Simulation summary

At the DFT (r2SCAN) level, SnGe2 (P3m1) (remark: doubtful: it includes the strain energy of another functional's geometry) shows a formation energy from the elements of 0.05 eV/atom.
According to DFT (r2SCAN), a neutral interstitial N atom (N<sub>i</sub>) in Al (relative to the pure elements, supercell of 36 atoms) (remark: doubtful: it includes the strain energy of another functional's geometry) has an E<sub>f</sub> of -1.12 eV.
According to DFT (PBEsol), NiAs-type BiNi(10-10) (film 3.6 angstroms in thickness) has a mean nearest-neighbour distance of 2.608 angstrom, a distance between the top and bottom atomic planes of the slab of 2.069 angstrom and a shortest interatomic distance d<sub>min</sub> of 2.581 angstrom.
According to r2SCAN+D3(BJ)-ATM, ordered Sc<sub>0.8</sub>In<sub>0.2</sub>N (I4/mmm) has a mean atomic volume of 11.6 Å³ per atom.
According to HSEsol, a Ge atom occupying a N lattice site (GeN) (site 2 of 2) in β-Sn<sub>3</sub>N<sub>4</sub> (P6<sub>3</sub>/m) (1/16 substitution) (remark: doubtful) has a net spin magnetisation per cell of 0.500 Bohr magnetons and a largest local magnetic moment (spin contribution) of 0.022 Bohr magnetons.
At the MACE-MPA-0 (machine-learned potential) level, Ti<sub>2</sub>IrNiSi<sub>2</sub> (P2<sub>1</sub>/m) shows a mean atomic volume of 14.0 Å³ per atom.
At the DFT (PBE) level, a Zn atom occupying a Mn lattice site (ZnMn) in NaMnAs (P4/nmm) (1/8 substitution) shows a length of lattice vector a of 4.122 angstrom, a c-axis length of 7.106 angstrom, a doped-site bond distance d<sub>avg</sub>, averaged over the 4 nearest neighbours of 2.585 angstrom and a relative change in volume per atom of 0.693 %.
According to DFT (r2SCAN), Sb substituting for Ge in Ca6SnGeO2 (Fm-3m) (1 in 4) (remark: doubtful) has a net spin magnetisation per cell of 0.256 Bohr magnetons and a largest local magnetic moment (spin contribution) of 0.011 Bohr magnetons.